Crystal	System	Functional	Remark	Ga 1s BE shift (initial state only) vs. mean Ga BE of the defect-free film [eV]	ΔE_B(Ga 1s, initial state) with respect to the same site in the defect-free cell [eV]
In-Ga-Zn oxide (amorphous, 2:3:1 metal atomic ratio)	Ga atom (bonded to 4 O; 3.59 Å from the defect) at an O vacancy holding one H (charge -1; as H on metal; the missing O was bonded to 3 In and 1 Ga; nearest metals Ga at 2.0 Å, In at 2.3 Å, In at 2.3 Å, In at 2.4 Å and Ga at 2.8 Å)	r2SCAN meta-GGA	not checked against measurements; a learned potential made the glass; it may ionize in a larger cell; metals trap two of the electrons, and in HSE06 such forms are almost never as stable as charge +1; includes a lasting rearrangement of the glass; without the cell's charged background, about 0.2 eV higher per unit of positive charge; with the core hole its sign may differ	0.23	-0.16